First-principles data

Crystal & System & Theory & Remark & Result \\
\hline
V_O defect in amorphous InGaZnO$_{4}$ with a low density of 5.24 g/cm³ & 168-atom model no. 3 & r2SCAN meta-GGA & a learned potential made the glass; not checked against measurements; the RPA puts such levels lower in energy; corrected for the glass's own relaxation & E$_{C}$ − ε(+2/0) with each charge state at its lowest-energy site -0.27 eV \\
alpha-cristobalite SiO$_{2}$ (101) surface carrying 4.9 × 10¹⁴ single silanols/cm² & band of the torsion of OH bonded to Si (one mode per cell) at the reacting site after the step Ge-O-H* + Hf(NMe2)4 → Ge-O-Hf(NMe2)3* + HNMe2 (earlier: GeCl4 binds at O-H and loses Cl as HCl, then H2O replaces the grafted group's Cl with OH, releasing HCl (three times)), lateral cell size 1.6 nm² & r²SCAN+rVV10 & not checked against measurements; the product may have lower forms & out-of-plane IR intensity per cell 20 km/mol \\
α-Al$_{2}$O$_{3}$ (surface orientation (1$\bar{1}$02), no adsorbates) & ordered monolayer of the carboxylic acid C11H5F17O2 (R-COOH → RCOO* + H*, R = 1H,1H,2H,2H-perfluorodecyl, H* on a surface anion), 2.74 × 10¹⁴ molecules/cm², 2 per cell & r²SCAN+rVV10 on rev-vdW-DF2 geometries & not checked against measurements & reaction energy per molecule relative to the uncoated surface and gas-phase molecules (negative = favorable) -4.08 eV \\
m-hafnium oxide & La–H complex (La$_{Hf}$–H$_{i}$), charge -2, atom: O with 2 Hf at 1.98 to 2.08 Å, 1 La at 2.28 Å and 1 O at 2.42 Å, 2.3 Å from the defect & r2SCAN meta-GGA & - & ground-state q$_{Bader}$(O) -1.28 e; Bader charge difference Δq of O (defective minus pristine crystal) 0.01 e \\
N on Si's site near the interface of nitrided SiO2 on Si(001) & 4.2 Å deep in Si, measured from interface 1 & r2SCAN meta-GGA & one site in one model; the same calculation in HSE06 missed its lab check & thermodynamic transition level ε(0/-1) relative to the Si valence band maximum 0.69 eV \\
lone Ni adatom on 3% biaxially compressed Cu(111) & - & r²SCAN+rVV10 & this method missed its lab check on metal adatoms; functionals disagree on its spin & energy of adsorption from the free atom (negative for stable adsorption) -3.138 eV \\
amorphous Si3N4 with 4.3 NH2 and 4.3 NH per nm² & etch step (*N)SiF3 + HF(g) + NH3(g) → *NH + NH3(g) + SiF4(g) (HF breaking the last Si-N back bond, with NH3 as the proton's relay; once the site has reacted with 2 HF), at the Si that starts bonded to F at 1.58, F at 1.58, F at 1.58 and N at 1.67 Å, whose 1.67 Å bond breaks, 1.16 nm² cell & r²SCAN+rVV10 & not checked against measurements; one patch of a glass that a learned potential made; one site of one small amorphous model; the surface is metastable, as it has a lower form & co-adsorption energy of the two reactant molecules (negative if bound) -1.42 eV \\
reaction Al(dmap)(CH3)2* → Al(dmap)(CH3)* + CH3* on Al-terminated θ-CuAl2(001) precovered with 3.3 dmap per nm² & 1.83 nm² cell, dmap: 1-dimethylamino-2-propoxide & optB88-vdW//rev-vdW-DF2 & the same calculation in rev-vdW-DF2 missed its lab check on clean surfaces' barriers; the surface itself rearranges; the layer rearranges into a higher form than its reference, and a lower one may exist & E$_{a}$ from the adsorbed reactant 2.26 eV; E$_{a}$ of the reverse step, with the products adsorbed apart as the reference 0.99 eV; energy of the activated complex relative to the reactant in the gas phase 1.41 eV \\
surface reaction WOI$_{3}$_ads → WI$_{3}$_ads + O_ads on single-crystal W(110) & - & harmonic transition-state theory on rev-vdW-DF2 & this method missed its lab check on barriers; a bond is so stretched that an adsorbate may be little more than its pieces; further bonds break past the saddle & log10 of the backward rate constant in site⁻¹ s⁻¹ at 300 °C and unit coverages 4.8 \\
bare monoclinic ZrO2(-111) & surface Zr atom (bonded to 5 O, and to C of the adsorbate; 0.9 Å below the adsorbate-free surface's top heavy atom) beside the adsorbed product of the step ZnEt* → Zn* + Et* (earlier: ZnEt2 dissociates at its bond to Et), coverage 0.75 per nm² & r²SCAN on r²SCAN+rVV10 geometries & the product may have lower forms & ground-state partial charge on Zr from Bader analysis 2.59 e; Bader charge of Zr with the core hole (hole charge included) 2.61 e \\
germanium & C–vacancy pair (C$_{Ge}$–V$_{Ge}$), minimum-energy configuration at every charge state & HSE06 hybrid DFT & the spin is unsure & lowest principal value of the force dipole tensor at defect charge q = 0 (positive when it dilates the crystal) -26.1 eV; middle principal value of the elastic dipole tensor P$_{ij}$ at q = 0 (positive = expands the crystal) -15.2 eV; P$_{1}$ in the 0 charge state (elastic dipole principal values ordered P$_{1}$ ≥ P$_{2}$ ≥ P$_{3}$, positive for dilatation of the crystal) -1.4 eV \\
amorphous Si$_{40}$O$_{70}$ (SiOₓ, x = 1.75) & reaction Si-Si + H2 → Si-H + H-Si of one molecule with one Si-Si bond, at one 2.33 Å bond picked for a low transition state and as typical, with the attacked Si bonded to 3 O and 1 Si, and the leaving Si to 2 O and 2 Si at angles of 103°, 113° and 114° to the bond, with the molecule beside it, before it reacts & r²SCAN+rVV10 & the glass is a bond-switching model & attacked silicon to leaving silicon distance 2.34 Å; separation between the Si under attack and the incoming molecule's attacking H 4.25 Å; attacking hydrogen–transferred hydrogen separation 0.75 Å; distance between the leaving Si and the transferred H 4.43 Å \\
reaction Rh(hfac)(CO)2(g) + 1/2 N2H4(g) → Rh(s) + 2 CF3CHO(g) + HCN(g) + 2 CO(g) & hfac: hexafluoroacetylacetonate & CCSD(T) with measured sublimation enthalpies & - & reaction enthalpy at 298 K 1.87 eV \\
reaction Mo((CH3)3CN)2Cl2* → Mo((CH3)3CN)2Cl* + Cl* on Mo(110) precovered with 5.7 CH3 per nm² & simulation cell of 1.75 nm² in the surface plane & harmonic transition-state theory on RPBE//rev-vdW-DF2 & a ligand has nearly left the adsorbed molecule; the saddle has no imaginary mode on a rigid slab; may be too fast, as any rise to the separated fragments isn't counted; the reactant is unbound in this method, so this means little & base-10 logarithm of the forward reaction rate constant in s⁻¹ at 200 °C 9.7; base-10 logarithm of the forward reaction rate constant in s⁻¹ at 300 °C 10.1; base-10 logarithm of the forward reaction rate constant in s⁻¹ at 400 °C 10.4 \\
oxygen interstitial near the heterointerface of an amorphous Al$_{2}$O$_{3}$ film on amorphous InGaZn$_{4}$O$_{7}$ & distance to interface 1 = 5.7 Å, in a-InGaZn$_{4}$O$_{7}$, local coordination 1 Ga + 2 Zn at q = +1, 3 Ga at q = -2 & TASK & one site in one model; the glass itself may hold the carrier; includes a wider rearrangement of the stack; the defect moves or rebonds away from this site; not converged with the cell's size; its depth differs with its charge; the same calculation in HSE06 missed its lab check & 0/-2 trap level above the valence band edge of amorphous InGaZn$_{4}$O$_{7}$ 0.62 eV \\
OH-terminated anatase TiO$_{2}$(001) with 4.7 terminal OH groups per nm² & reaction OH* + MeOH → OMe* + H2O (surface group's replacement), 1.28 nm² slab cell & ωB97M-V//r²SCAN+rVV10 & not checked against measurements & E$_{a}$ from the adsorbed state 0.45 eV; TS energy vs. separated reactants -0.27 eV; reverse activation barrier measured from the adsorbed final state 0.29 eV; ΔE‡_overall, largest rise from any state to a subsequent one, desorption step included 0.53 eV \\
Cl substituting for Si at the metastable form of the coincidence interface of Si-terminated NiSi2(111) with N-terminated TiN(111) & substituting for Si 1.8 Å from the interface plane, one solute atom per 0.88 nm², matched at 7:12 surface cells, rotated by 10.9°, TiN strained by -2.8% and -2.8% & r2SCAN meta-GGA & not checked against measurements; an idealized interface, with no sites tried inside the TiN; the clean interface may be only metastable; the solute relaxes over 1 Å off that site & ΔE$_{seg}$ from a substitutional site in bulk NiSi$_{2}$ (negative = attractive) -1.82 eV \\
Ir(CH$_{2}$CHCH$_{2}$) adsorbed on the Ir(111) surface precovered with 5.8 × 10^14 N atoms/cm² & simulation cell of 1.03 nm² in the surface plane & r²SCAN+rVV10//rev-vdW-DF2 & the same calculation in rev-vdW-DF2 missed its lab check on clean surfaces & formation energy w.r.t. Ir(s) + CH$_{4}$(g) + H$_{2}$(g) 3.46 eV; adsorption energy relative to that on the clean surface (positive = destabilized) 0.40 eV \\